Compound; Theory; Remark; Hopping activation energy on the upper side of the step, on the terrace [eV]; Activation energy for adatom hopping along the foot of the step [eV]; Step-descent barrier by hopping, from the upper step edge [eV]; Excess energy of the hop-down transition state over the terrace-hop transition state [eV]; Ea for step descent by exchange (initial state at the upper step edge) [eV]; EES (exchange), descent saddle relative to terrace saddle [eV]
isolated osmium adatom at a B step on Os(0001); r2SCAN+rVV10; this method missed its lab check on barriers; 0.789; 0.982; 0.544; -0.056; 0.815; 0.216